{"formula": "Na2Mn3S4", "sg": "Ibam", "xc": "r2SCAN+rVV10", "mass density [g cm⁻³]": 3.00, "atomization energy per atom [eV per atom]": 3.92}
{"formula": "V2MnO7", "sg": "C2, monoclinic", "xc": "r2SCAN+U", "mass density [g cm⁻³]": 3.59, "decomposition energy (negative if stable) [meV atom⁻¹]": 30}
{"formula": "TiGdGe", "sg": "P4/nmm, tetragonal", "xc": "r²SCAN", "mass density [g cm⁻³]": 7.16, "decomposition energy (negative if stable) [meV atom⁻¹]": 6, "atomization energy per atom [eV per atom]": 4.99, "density of states at the Fermi level [per eV per atom]": 0.34}
{"formula": "Cs2CaH4", "sg": "I4/mmm", "xc": "r²SCAN", "mass density [g cm⁻³]": 3.15, "decomposition energy (negative if stable) [meV atom⁻¹]": -10, "atomization energy per atom [eV per atom]": 2.28}
{"formula": "MnGe2", "sg": "I4/mcm, tetragonal", "xc": "r²SCAN", "mass density [g cm⁻³]": 7.29, "atomization energy per atom [eV per atom]": 3.59, "density of states at the Fermi level [per eV per atom]": 0.455}
{"formula": "LiSiBO4", "sg": "C2221, orthorhombic", "xc": "r²SCAN", "mass density [g cm⁻³]": 2.78, "decomposition energy (negative if stable) [meV atom⁻¹]": 51, "atomization energy per atom [eV per atom]": 6.12}
{"formula": "Hf2Pd2In", "sg": "P4/mbm", "xc": "PBE", "mass density [g cm⁻³]": 11.74, "decomposition energy (negative if stable) [meV atom⁻¹]": 10, "atomization energy per atom [eV per atom]": 5.13, "density of states at the Fermi level [per eV per atom]": 0.52}
{"formula": "AlCu4K4F15", "sg": "P21/m, monoclinic", "xc": "r²SCAN", "mass density [g cm⁻³]": 3.77, "decomposition energy (negative if stable) [meV atom⁻¹]": 19, "atomization energy per atom [eV per atom]": 4.11}
{"formula": "NbFeI6", "sg": "P1, triclinic", "xc": "r2SCAN+U+rVV10", "mass density [g cm⁻³]": 5.23, "decomposition energy (negative if stable) [meV atom⁻¹]": 21}
{"formula": "Ta4Li4S11", "sg": "C2/m, monoclinic", "xc": "r²SCAN", "mass density [g cm⁻³]": 4.92, "atomization energy per atom [eV per atom]": 4.93, "density of states at the Fermi level [per eV per atom]": 0.36}
{"formula": "TlAg2Lu2", "sg": "P4/mbm, tetragonal", "xc": "r²SCAN", "mass density [g cm⁻³]": 11.25, "decomposition energy (negative if stable) [meV atom⁻¹]": 31, "atomization energy per atom [eV per atom]": 3.58, "density of states at the Fermi level [per eV per atom]": 0.59}
{"formula": "Cs2TlCoF6", "sg": "Fm-3m", "xc": "r2SCAN+U", "mass density [g cm⁻³]": 5.55, "decomposition energy (negative if stable) [meV atom⁻¹]": 19}
{"formula": "ZnCuLi4O4", "sg": "Pmm2, orthorhombic", "xc": "r²SCAN", "mass density [g cm⁻³]": 3.88, "decomposition energy (negative if stable) [meV atom⁻¹]": 75, "atomization energy per atom [eV per atom]": 3.94}
{"formula": "antimony trioxide", "sg": "R3m, rhombohedral", "measured": "Sb2O3 (phase not stated): density 5.5 g/cm³", "xc": "r2SCAN+D4", "mass density [g cm⁻³]": 4.43}
{"formula": "RbCoO2", "sg": "I-42d", "measured": "RbCoO2 (orthorhombic, Pbca): density 4.46 g/cm³ (powder, directly measured, not X-ray density)", "xc": "r²SCAN", "mass density [g cm⁻³]": 4.61, "decomposition energy (negative if stable) [meV atom⁻¹]": 12, "atomization energy per atom [eV per atom]": 4.22}
{"formula": "V2Cr3InS8", "sg": "Cm, monoclinic", "xc": "r²SCAN", "mass density [g cm⁻³]": 4.05, "decomposition energy (negative if stable) [meV atom⁻¹]": 66, "atomization energy per atom [eV per atom]": 4.31, "density of states at the Fermi level [per eV per atom]": 0.08}